formula & symmetry & method & result \\
\hline
As2P & #8 & r2SCAN+rVV10 & electron mass within layers 0.34 m_e; electron density of states mass 1.2 m_e; effective density of conduction states at 300 K 3.2e+19 per cm³; distance to the next conduction band 0.62 eV; hole mass 0.36 m_e; hole mass within layers 0.45 m_e \\
GaSnBrCl4 & #12 & r2SCAN+rVV10 & electron mass within layers 0.60 m_e; electron density of states mass 2.7 m_e; effective density of conduction states at 300 K 1.1e+20 per cm³; distance to the next conduction band 0.00 eV; hole mass 1.3 m_e; hole mass within layers 1.0 m_e \\
SrSb2O4 & #12 & r2SCAN+rVV10 & electron mass within layers 1.1 m_e; electron density of states mass 2.7 m_e; effective density of conduction states at 300 K 1.1e+20 per cm³; distance to the next conduction band 0.01 eV; hole mass 1.7 m_e; hole mass within layers 1.2 m_e \\
Ba3Zr2S7 & #65 & r2SCAN+rVV10 & electron mass within layers 0.20 m_e; electron density of states mass 0.74 m_e; effective density of conduction states at 300 K 1.6e+19 per cm³; distance to the next conduction band 0.05 eV; hole mass 1.5 m_e; hole mass within layers 1.8 m_e \\
ZnIn2Cl2F2 & #12 & r2SCAN+rVV10 & electron mass within layers 0.42 m_e; electron density of states mass 1.8 m_e; effective density of conduction states at 300 K 6.2e+19 per cm³; distance to the next conduction band 0.56 eV; hole mass 0.71 m_e; hole mass within layers 0.57 m_e \\
alpha-hafnium nitride bromide & - & r2SCAN+rVV10 & electron mass within layers 0.35 m_e; electron density of states mass 1.4 m_e; effective density of conduction states at 300 K 4.3e+19 per cm³; distance to the next conduction band 1.02 eV; hole mass 0.64 m_e; hole mass within layers 0.43 m_e \\
Hg2O(NO3) & P21/c & r2SCAN+rVV10 & electron mass within layers 0.70 m_e; electron density of states mass 0.83 m_e; effective density of conduction states at 300 K 1.9e+19 per cm³; distance to the next conduction band 0.84 eV; hole mass 1.2 m_e; hole mass within layers 1.1 m_e \\
HgPdS2 & C2/c & r2SCAN+rVV10 & electron mass within layers 0.37 m_e; electron density of states mass 0.63 m_e; effective density of conduction states at 300 K 1.3e+19 per cm³; distance to the next conduction band 0.58 eV; hole mass 1.6 m_e; hole mass within layers 1.8 m_e \\
CsHg5Cl11 & #12 & r2SCAN+rVV10 & electron mass within layers 0.45 m_e; electron density of states mass 0.54 m_e; effective density of conduction states at 300 K 9.9e+18 per cm³; distance to the next conduction band 0.96 eV; hole mass 4.0 m_e; hole mass within layers 6.5 m_e \\
DyPaSe4 & #12 & r2SCAN+rVV10 & electron mass within layers 4.2 m_e; electron density of states mass 10 m_e; effective density of conduction states at 300 K 8.5e+20 per cm³; distance to the next conduction band 0.00 eV; hole mass 0.65 m_e; hole mass within layers 0.58 m_e \\
AlCl3 (aluminium trichloride) & #12 & r2SCAN+rVV10 & electron mass within layers 1.1 m_e; electron density of states mass 1.7 m_e; effective density of conduction states at 300 K 5.4e+19 per cm³; distance to the next conduction band 0.60 eV; hole mass 1.9 m_e; hole mass within layers 2.2 m_e \\
SnIr2S5 & #10 & r2SCAN+rVV10 & electron mass within layers 0.94 m_e; electron density of states mass 2.2 m_e; effective density of conduction states at 300 K 8e+19 per cm³; distance to the next conduction band 0.38 eV; hole mass 1.4 m_e; hole mass within layers 1.5 m_e \\
NiZrSnS3 & #11 & r2SCAN+rVV10 & electron mass within layers 0.91 m_e; electron density of states mass 1.6 m_e; effective density of conduction states at 300 K 5.1e+19 per cm³; distance to the next conduction band 0.34 eV; hole mass 1.2 m_e; hole mass within layers 0.82 m_e \\
C34H28CaN2O8P2 & #5 & r2SCAN+rVV10 & electron mass within layers 3.7 m_e; electron density of states mass 5.6 m_e; effective density of conduction states at 300 K 3.3e+20 per cm³; distance to the next conduction band 1.02 eV; hole mass 18 m_e; hole mass within layers 12 m_e \\
CrAt2 & #12 & r2SCAN+rVV10 & electron mass within layers 0.89 m_e; electron density of states mass 2.2 m_e; effective density of conduction states at 300 K 8.2e+19 per cm³; distance to the next conduction band of its spin 2.06 eV; hole mass 2.2 m_e; hole mass within layers 2.4 m_e \\
NaVP2Se6 & C2 & r2SCAN+rVV10 & electron mass within layers 2.7 m_e; electron density of states mass 1.7 m_e; effective density of conduction states at 300 K 5.6e+19 per cm³; distance to the next conduction band of its spin 0.80 eV; distance to the conduction bottom of the other spin 1.04 eV; hole mass 2.7 m_e \\
InSnICl2 & #1 & r2SCAN+rVV10 & electron mass within layers 1.5 m_e; electron density of states mass 1.2 m_e; effective density of conduction states at 300 K 3.5e+19 per cm³; distance to the next conduction band 0.44 eV; hole mass 0.70 m_e; hole mass within layers 0.67 m_e \\
InSe3 & #1 & r2SCAN+rVV10 & electron mass within layers 0.49 m_e; electron density of states mass 1.0 m_e; effective density of conduction states at 300 K 2.7e+19 per cm³; distance to the next conduction band 0.60 eV; hole mass 1.8 m_e; hole mass within layers 1.4 m_e \\
SrAl2Cl8 (strontium tetrachloroaluminate) & #13 & r2SCAN+rVV10 & electron mass within layers 0.45 m_e; electron density of states mass 0.54 m_e; effective density of conduction states at 300 K 9.8e+18 per cm³; distance to the next conduction band 0.68 eV; hole mass 4.3 m_e; hole mass within layers 3.6 m_e \\
PdSnS4 & P2/m & r2SCAN+rVV10 & electron mass within layers 0.52 m_e; electron density of states mass 1.6 m_e; effective density of conduction states at 300 K 5.1e+19 per cm³; distance to the next conduction band 0.41 eV; hole mass 0.77 m_e; hole mass within layers 2.2 m_e \\
C20H20CoN2O8 & #2 & r2SCAN+rVV10 & electron mass within layers 3.9 m_e; electron density of states mass 5.0 m_e; effective density of conduction states at 300 K 2.8e+20 per cm³; distance to the next conduction band of its spin 0.11 eV; hole density of states mass 17 m_e; effective density of valence states at 300 K 1.7e+21 per cm³ \\
NiMnCl4 & #10 & r2SCAN+U+rVV10 & electron mass within layers 3.6 m_e; electron density of states mass 12 m_e; effective density of conduction states at 300 K 1e+21 per cm³; distance to the next conduction band of its spin 0.03 eV; hole mass 3.4 m_e; hole mass within layers 2.3 m_e \\
FeSb2O3Br2 & #2 & r2SCAN+U+rVV10 & electron mass within layers 0.60 m_e; electron density of states mass 1.7 m_e; effective density of conduction states at 300 K 5.4e+19 per cm³; distance to the next conduction band of its spin 0.11 eV; hole mass 11 m_e; hole mass within layers 12 m_e \\
C14H7NaO8 & #2 & r2SCAN+rVV10 & electron mass within layers 4.4 m_e; electron density of states mass 3.7 m_e; effective density of conduction states at 300 K 1.8e+20 per cm³; distance to the next conduction band 0.25 eV; hole mass 7.0 m_e; hole mass within layers 5.2 m_e \\